Computed values

a-InGaZnO4 (cooling rate 270 K/ps), Zn atom (bonded to 4 O; 3.81 Å from the defect) at interstitial H (charge +1; as a hydroxyl; nearest metals Ga at 2.5 Å, In at 2.7 Å, Zn at 3.0 Å, In at 3.2 Å and Ga at 3.6 Å) by r2SCAN (remark: such values missed their lab check; a learned potential made the glass) => quadrupole coupling C_Q of ⁶⁷Zn -23.2 MHz, field-gradient asymmetry η 0.86